Calculated properties

HSEsol predicts that Sc2OsAu in P4/mmm has a C13 of 118.4 GPa, a C33 of 155.5 GPa, a C44 of 74.75 GPa, a ν (Hill average) of 0.318, a longitudinal wave speed cL in a polycrystal of 4.436 km s⁻¹ and a transverse elastic wave velocity in the polycrystal of 2.294 km s⁻¹. HSE12 gives WCu2Zn in P4/mmm (remark: doubtful) an average Fermi velocity of 8.087 10⁵ m/s. MACE-MPA-0 (machine-learned potential) gives Ni3Zn3Ga2 in Pmmm a shear modulus (VRH average) of 41.34 GPa, an E_Hill of 112.0 GPa, a ν (Hill average) of 0.354, a longitudinal wave speed cL in a polycrystal of 4.706 km s⁻¹, a transverse elastic wave velocity in the polycrystal of 2.236 km s⁻¹ and an elastic Debye temperature θD of 319.8 K. DFT (PBEsol) gives NiPd5Cd2 in I4/mmm a ΔHf of -0.2 eV/atom.